LDA predicts that a two-dimensional crystal of Ge₂SSe (biaxially strained in plane by +2.4%) has a calculated smallest direct gap of 1.464 eV.
vdW-DF-cx gives AgPt (P3m1, No. 156) (remark: doubtful: it includes the strain energy of another functional's geometry) a formation energy of 0.0 eV per atom.
PBEsol predicts that antiperovskite Co₃SnC has a volume of 11 Å³ per atom.
PBEsol predicts that LaLuO₃ (P3m1, No. 156) (biaxially strained by +1.5% in the (0001) plane) has an energy relative to the unstrained cell of 5.094 meV/atom and a mean in-plane stress, positive in tension of 3.936 GPa.